Simulation summary

Within r2SCAN+rVV10, V single atom on free-standing 1L h-BN with a four-atom vacancy cluster (one N plus three neighbours) whose 6 rim atoms are substituted by O (TS for passing through the sheet) is found to have a perpendicular distance from the mid-plane of the sheet of 0.39 Å, an electrons lost by V according to Bader charge analysis of 0.63 e, a Hirshfeld moment on V of 3.40 μB, a spin moment of the whole cell (N↑ − N↓) of 3 μB, a shortest V-O distance of 2.21 Å and an energy required to deform the sheet of 0.17 eV.
Within r2SCAN+rVV10, antipolar orthorhombic (Pbca) HfO2 with Nb on 3.12% of the cation sites and N on 1.56% of the anion sites (stress-free, one quasi-random Hf31NbO63N cell) is found to have a N effective coordination number of 2.0 and a mean bond length around N of 1.939 Å.
The open step along [1-100] on the (0001) surface of Co (space group P63/mmc) (unreconstructed, one layer high, from the vicinal (11-24) surface with terraces 2.5 Å wide, mean of two alternating steps, mean over the Co atoms with 11 neighbours within 2.92 Å) was studied in DFT (PBEsol), where its atomic shift from the bulk-truncated position perpendicular to the vicinal plane (positive toward the vacuum) equals 0.06 Å, its mean signed deviation of bond lengths from their bulk values equals -0.3 %, its occupied d-band center relative to the Fermi level equals -2.23 eV and its local magnetic moment equals 1.62 μB.
Within LAK on r2SCAN geometries, an O atom (bonded to 1 In, 2 Ga and 1 Zn at 1.85 to 2.36 Å) in amorphous InGaZnO4 of low density (5.24 g/cm³) (defect-free, quenched sample 3) (remark: such values missed their lab check; a learned potential made the glass) is found to have an oxygen-17 quadrupolar coupling C_Q of -2.95 MHz.